Task: estimate the DFT (r2SCAN) result for ZnRu₄LiP₄ (Cmmm).
Answer: volume per atom 14.5 Å³ per atom